Calculated properties

YbRbBr₃ (No. 62) by r2SCAN shifted to the HSE06 gap + SOC => n (E ∥ a, λ = 589 nm) 1.80, n (E ∥ b, λ = 589 nm) 1.80, refractive index at 589 nm for light polarized along c 1.79
Zr₆GeP₂ (No. 189) by r2SCAN => number of electrons in occupied 3p states per P atom 3.8, centroid of the occupied P 3p PDOS (EF = 0) -4.16 eV
Zr₂NaF₈ (No. 12) by r2SCAN => plasma frequency ωp 1.10 eV, Fermi-surface rms average of vF 1.31 ×10⁵ m/s, product of resistivity and mean free path 56.9 ×10⁻¹⁶ Ω m², minimum unscreened plasma frequency 0.25 eV, ħω_p (max) 1.58 eV, best-axis ρλ 28.9 ×10⁻¹⁶ Ω m²
V₂SiO₅ (No. 70) by r2SCAN+U => Vzz(V) -8.17 ×10²¹ V/m², ηQ(V) 0.66, unsigned quadrupole coupling constant (QCC) of V 10.3 MHz, highest NQR transition frequency for V 2.10 MHz, Vzz(Si) 1.11 ×10²¹ V/m², ηQ(Si) 0.03
BaCaMg2Ga2 (P-3m1) by r2SCAN => volume-normalised absorption cross-section of a small spherical particle in water over 400–700 nm 18 μm²/μm³, volume-normalised absorption cross-section of a small spherical particle in water over 700–1350 nm 7.3 μm²/μm³
PdGe₃Te₄ (No. 44) by r2SCAN+rVV10 => nearest-neighbour bond length d(Pd–Te) 2.76 angstrom, nearest-neighbour bond length d(Ge–Te) 2.77 angstrom
Ti₂BiLiO₆ (No. 146) by r2SCAN shifted to the HSE06 gap => static refractive index n(0) 2.36, high-frequency dielectric constant ε∞ 5.57, optical constant n at 589 nm 2.46, birefringence in the long-wavelength limit 0.144, optical anisotropy Δn (589 nm) 0.166, Abbe's number 18
Cs2CaCrI6 (C2/m) by HSE06 => calculated minimum direct band gap 2.45 eV, bandgap calculated with spin–orbit coupling (SOC) 2.33 eV
CaPbGeBr6 (P-31c) by r2SCAN+rVV10 => distance to the convex hull 30 meV atom⁻¹, E_coh per atom 3.31 eV/atom, ρ_calc 4.54 g/cc, ΔEf with SOC -1.241 eV/atom
TiMoGe4 (C2/m) by r2SCAN => average atomic basin volume of titanium from Bader analysis 10.4 Å3, average atomic basin volume of molybdenum from Bader analysis 15.5 Å3, average atomic basin volume of germanium from Bader analysis 16.7 Å3
IrNaK₃O₆ (No. 167) by r2SCAN => mean Bader effective charge QB of K 0.86 e, mean Bader effective charge QB of Na 0.88 e, mean Bader effective charge QB of Ir 2.54 e, mean Bader effective charge QB of O -1.00 e
NaP (No. 19) by r2SCAN => C44 10.5 GPa, C55 24.6 GPa, C66 8.9 GPa